Computed values

* extra Ir atom in low-density amorphous SiO2, EF − E_VBM = Eg/2: HSE06 on r²SCAN geometries (remark: not checked against measurements; the glass is a bond-switching model) thermodynamically stable charge state 0.00 e
* elemental silicon [Fd-3m], Al on an interstitial site at the Shockley partial with a 90° angle between Burgers vector and dislocation line, Burgers vector 1/6⟨112⟩, line along ⟨110⟩, glide plane (111), core structure: glide set, with the single-period reconstruction, one defect per 15.4 Å of line: HSE06 on r²SCAN geometries (remark: not checked against measurements) most stable charge state at the dislocation core with the Fermi level at mid-gap 1 e, thermodynamically stable defect charge state in bulk, midgap Fermi level 1 e, (+1/0) transition level above the bulk valence band maximum for the defect at the dislocation core 0.59 eV, (0/-1) transition level above the bulk valence band maximum for the defect at the dislocation core 0.72 eV, bulk defect level (+2/+1) above Ev 0.22 eV
* extra Y atom in amorphous SiO2 with one OH group per six Si, EF − E_VBM = Eg/2: DD-PBE0 on r²SCAN geometries (remark: not checked against measurements; the glass is a bond-switching model) thermodynamically stable charge state 1 e
* InP [F-43m], P vacancy at the P core of the Lomer edge dislocation, Burgers vector 1/2⟨110⟩, line along ⟨110⟩, glide plane (001), core structure: 5/7 ring, one defect per 16.7 Å of line: HSE06 on r²SCAN geometries (remark: not checked against measurements; the crystal between the cell's cores is strongly sheared) most stable charge state at the dislocation core with the Fermi level at mid-gap 1 e, thermodynamically stable defect charge state in bulk, midgap Fermi level 1 e, bulk defect level (+3/+1) above Ev 0.28 eV, bulk defect level (+1/-1) above Ev 1.07 eV
* an extra La atom in amorphous SiO2 of low density, Fermi level at mid-gap: PBEsol on r²SCAN geometries (remark: not checked against measurements; the glass is a bond-switching model; a higher charge may be more stable) thermodynamically stable charge state 1 e
* gallium monoarsenide [F-43m], Se substituting for As at the As core of a 30° Shockley partial, Burgers vector 1/6⟨112⟩, line along ⟨110⟩, glide plane (111), core structure: glide set, with its core atoms paired along the line, one defect per 16.0 Å of line: HSE06 on r²SCAN geometries (remark: not checked against measurements) most stable charge state at the dislocation core with the Fermi level at mid-gap -1 e, thermodynamically stable defect charge state in bulk, midgap Fermi level 1 e
* one Sn interstitial in organosilicate glass (SiCOH) with one CH3 per Si, EF − E_VBM = Eg/2: HSE06 on r²SCAN geometries (remark: not checked against measurements; the glass is a bond-switching model; a higher charge may be more stable; no lower charge was tried) thermodynamically stable charge state 0.00 e
* La atom dissolved interstitially in amorphous MgAl2O4, EF − E_VBM = Eg/2: HSE06 on r²SCAN geometries (remark: not checked against measurements; a learned potential made the glass) thermodynamically stable charge state 3 e
* Li atom dissolved interstitially in amorphous HfSiO4, EF − E_VBM = Eg/2: PBEsol on r²SCAN geometries (remark: not checked against measurements; a learned potential made the glass) thermodynamically stable charge state 1 e
* carborundum [F-43m], N_Si substitutional defect in the Si core of a pure-edge Lomer dislocation, Burgers vector 1/2⟨110⟩, line along ⟨110⟩, glide plane (001), core structure: 5/7 ring, one defect per 12.3 Å of line: HSE06 on r²SCAN geometries (remark: not checked against measurements; the crystal between the cell's cores is strongly sheared) most stable charge state at the dislocation core with the Fermi level at mid-gap 1 e, thermodynamically stable defect charge state in bulk, midgap Fermi level 1 e, (+1/-1) transition level above the bulk valence band maximum for the defect at the dislocation core 2.11 eV, bulk defect level (+1/0) above Ev 1.86 eV, bulk defect level (0/-1) above Ev 2.19 eV
* gallium mononitride [P63mc], nickel interstitial at an a-type edge dislocation threading along [0001], Burgers vector 1/3⟨11-20⟩, line along [0001], glide plane (1-100), core structure: 5/7 ring, one defect per 10.4 Å of line: HSE06 on r²SCAN geometries (remark: not checked against measurements) lowest-formation-energy charge state in the dislocation core, EF − EV = 51% of Eg 0.00 e, lowest-formation-energy charge state in the bulk crystal, EF − EV = 51% of Eg 1 e, (0/-1) transition level above the bulk valence band maximum for the defect at the dislocation core 2.48 eV, bulk defect level (+2/+1) above Ev 1.30 eV, bulk defect level (+1/0) above Ev 2.35 eV
* aluminium nitride [P63mc], Ti_Al at a c-type screw threading dislocation, pure screw, b = [0001] along its own line, minimum-energy core found, single defect in a cell 10.0 Å long along the line: HSE06 on r²SCAN geometries (remark: not checked against measurements) most stable charge state at the dislocation core with the Fermi level at mid-gap 0.00 e, thermodynamically stable defect charge state in bulk, midgap Fermi level 1 e, (+1/0) transition level above the bulk valence band maximum for the defect at the dislocation core 2.71 eV, (0/-1) transition level above the bulk valence band maximum for the defect at the dislocation core 3.49 eV, (-1/-2) transition level above the bulk valence band maximum for the defect at the dislocation core 3.77 eV, bulk defect level (+1/0) above Ev 3.54 eV
* Ga atom dissolved interstitially in amorphous La2O3, EF − E_VBM = Eg/2: DD-PBE0 on r²SCAN geometries (remark: not checked against measurements; a learned potential made the glass; this method may prefer other sites) thermodynamically stable charge state 3 e
* carbon [Fd-3m], C on an interstitial site at the Shockley partial with a 90° angle between Burgers vector and dislocation line, Burgers vector 1/6⟨112⟩, line along ⟨110⟩, glide plane (111), core structure: glide set, with the double-period reconstruction, one defect per 10.1 Å of line: HSE06 on r²SCAN geometries (remark: not checked against measurements) most stable charge state at the dislocation core with the Fermi level at mid-gap 0.00 e, thermodynamically stable defect charge state in bulk, midgap Fermi level 0.00 e, (+1/0) transition level above the bulk valence band maximum for the defect at the dislocation core 1.37 eV, (0/-1) transition level above the bulk valence band maximum for the defect at the dislocation core 3.31 eV, (-1/-2) transition level above the bulk valence band maximum for the defect at the dislocation core 4.53 eV, bulk defect level (+1/0) above Ev 1.13 eV
* interstitially incorporated Rh in H-containing amorphous SiBCN (8% H), EF − E_VBM = Eg/2: r²SCAN+rVV10 on r²SCAN geometries (remark: not checked against measurements; the glass is a bond-switching model; no lower charge was tried; the guest binds to a flaw of the glass in some cells; charge or spin leaves the guest in some cells; an electronic state is unsure) thermodynamically stable charge state 1 e
* interstitially incorporated Ge in H-containing amorphous SiBCN (8% H), EF − E_VBM = Eg/2: HSE06 on r²SCAN geometries (remark: not checked against measurements; the glass is a bond-switching model; no lower charge was tried; the guest binds to a flaw of the glass in some cells) thermodynamically stable charge state 0.00 e
* W atom dissolved interstitially in amorphous HfO2, EF − E_VBM = Eg/2: DD-PBE0 on r²SCAN geometries (remark: not checked against measurements; a learned potential made the glass) thermodynamically stable charge state 5 e
* La atom dissolved interstitially in amorphous ZrSiO4, EF − E_VBM = Eg/2: HSE06 on r²SCAN geometries (remark: not checked against measurements; a learned potential made the glass) thermodynamically stable charge state 3 e
* ZnSe [F-43m], Fe on Zn's site at the perfect screw dislocation, Burgers vector 1/2⟨110⟩, line along ⟨110⟩, lowest core structure found, one defect per 16.0 Å of line: HSE06 on r²SCAN geometries (remark: not checked against measurements) most stable charge state at the dislocation core with the Fermi level at mid-gap 0.00 e, thermodynamically stable defect charge state in bulk, midgap Fermi level 0.00 e, (+1/0) transition level above the bulk valence band maximum for the defect at the dislocation core 0.41 eV, bulk defect level (+1/0) above Ev 0.30 eV
* interstitial germanium impurity in amorphous hydrogenated silicon-rich nitride (SiN:H, 13% H), EF − E_VBM = Eg/2: DD-PBE0 on r²SCAN geometries (remark: not checked against measurements; the glass is a bond-switching model; no lower charge was tried) thermodynamically stable charge state 0.00 e
* Ge [Fd-3m], Bi on Ge's site at the 90° Shockley partial, Burgers vector 1/6⟨112⟩, line along ⟨110⟩, glide plane (111), core structure: glide set, with the double-period reconstruction, one defect per 16.1 Å of line: HSE06 on r²SCAN geometries (remark: not checked against measurements; an electronic state is unsure) most stable charge state at the dislocation core with the Fermi level at mid-gap 1 e, thermodynamically stable defect charge state in bulk, midgap Fermi level 1 e, (+1/0) transition level above the bulk valence band maximum for the defect at the dislocation core 0.57 eV